First-principles data

Compound & Case & Theory & Remark & Result \\
\hline
α-Al2O3(0001) (hydroxylated, bridging OH: 15.3 nm⁻²) & band of the bend of CH bonded to two C and Hf (mixed with the C-C stretch of CH bonded to two C and Hf; the 4th highest in wavenumber of 8 such; 3 modes per cell) at the reacting site after the step O-H* + Hf(MeCp)2Me(OMe) → O-Hf(MeCp)2(OMe)* + CH4, 1.4 nm² cell & rev-vdW-DF2 & such values missed their lab check in r2SCAN+rVV10; the product may have lower forms & harmonic vibrational frequency (intensity-weighted average) 1044 cm-1 \\
glassy InGaZnO4 & O atom (neighbours Ga at 1.95 Å (which has 5 O), Zn at 2.01 Å (5 O), Zn at 2.06 Å (3 O), Zn at 2.07 Å (4 O), In at 2.42 Å (6 O); 2.46 Å from the defect) at an O vacancy holding two H (charge +1; as two H on metals; the missing O was bonded to 1 Ga and 3 Zn; nearest metals Zn at 1.8 Å, Zn at 1.9 Å, Zn at 2.6 Å, Ga at 3.1 Å and In at 3.4 Å) & r2SCAN meta-GGA & a learned potential made the glass; the structure isn't a minimum in HSE06; this form is never the stable one in HSE06 & ¹⁷O Fermi contact term -33.2 MHz; principal ¹⁷O hyperfine coupling constant of smallest magnitude -12.4 MHz; intermediate-magnitude ¹⁷O A-tensor principal component -12.8 MHz; ¹⁷O hyperfine coupling A_zz (largest-magnitude principal value) -74.5 MHz \\
layer of I adatoms on the Al-terminated (110) surface of Al3Ta & 1.4 nm² cell & rev-vdW-DF2 & - & work function for an areal density of 6.5 adsorbates per nm² 5.19 eV; Δq_Bader per adsorbate (mean, negative for electron gain) at 6.5 nm⁻² -0.64 e \\
clean monoclinic HfO2(-111) surface & ligand transfer O* + BF3 → O-BF2* + F*, which hands F to a top Hf atom (originally bonded to 6 O), 1.31 nm² cell & r2SCAN+rVV10 & not checked against measurements; a higher saddle may lie on the way; the saddle covers only a later part of the step; the saddle covers only part of the step & transition-state energy relative to the final state, E_TS − E_FS 0.02 eV \\
interstitial hydrogen in amorphous gallium zinc oxide (Ga:Zn = 5:1) & 174-atom sample no. 2 & r2SCAN + transition-state theory & a learned potential made the glass; the activation energy is too high, to judge by measurements & common logarithm of the defect's diffusion coefficient in cm² s⁻¹, charge state +1, 100 °C -14.2; common logarithm of the defect's diffusion coefficient in cm² s⁻¹, charge state +1, 200 °C -11.7; common logarithm of the defect's diffusion coefficient in cm² s⁻¹, charge state +1, 300 °C -10.1; common logarithm of the defect's diffusion coefficient in cm² s⁻¹, charge state +1, 400 °C -9.0 \\
reaction Ru(dmbd)(CO)3* → Ru(CO)3* + dmbd* on Ru(0001) precovered with 3.8 NH per nm² & 1.59 nm² cell, dmbd: 2,3-dimethylbutadiene & harmonic transition-state theory on r2SCAN+rVV10//rev-vdW-DF2 & the same calculation in rev-vdW-DF2 missed its lab check on clean surfaces' barriers; a lower path may have been missed; only an estimate, as no saddle converged; may be too fast, as any rise to the separated fragments isn't counted & log₁₀ of the forward rate constant k_f (s⁻¹) at 200 °C -6.2; log₁₀ of the forward rate constant k_f (s⁻¹) at 300 °C -2.7; log₁₀ of the forward rate constant k_f (s⁻¹) at 400 °C -0.3; log10 of the probability of reaction per impinging gas molecule at 300 °C, provided the layer does not block it 0.0 \\
gas-phase dissociative ionization e⁻ + Sn(NEtMe) → Sn + NEtMe⁺ (rearranged) + 2 e⁻ & - & CCSD(T)//ωB97X-D3(BJ) & not checked against measurements; an atom's spin-orbit lowering may be too small & E_th (thermochemical, 0 K) 7.78 eV \\
silicon (100) surface in the 2×1 reconstruction with one chlorine atom at each end of every dimer & etch step (*Si)2(*SiCl)Si• + SF6(g) → (*Si)2(*SiCl)SiF + SF5(g) (the dangling bond taking F from SF6), 1.18 nm² cell & r2SCAN+rVV10 & - & Si-F distance at the transition state (a bond that the reaction forms) 2.21 Å; fluorine–sulfur separation in the transition state for the bond that breaks 1.79 Å; lower-bound value of the transition structure's imaginary frequency 512 cm-1 \\